compound, symmetry, system, method, remark, result
C on N's site in a stack of amorphous Al2O3 between TiN(001) electrodes with 5.2 more O per nm², -, "in the electrode's outer plane at interface 1, at a site bonded to 5 Ti, 8.6×10¹³ per cm²", GGA-PBEsol, one site in one model, "qB(C), the net Bader charge -1.62 e"
ordered Mg0.25Zn0.75Se, "P-43m, cubic", "interstitial carbon, an ordered alloy", r²SCAN, -, carbon Bader net charge at a total defect charge of +2 -0.63 e; carbon Bader net charge at a total defect charge of +1 -0.69 e; carbon Bader net charge at a total defect charge of 0 -0.94 e; carbon Bader net charge at a total defect charge of -1 -1.16 e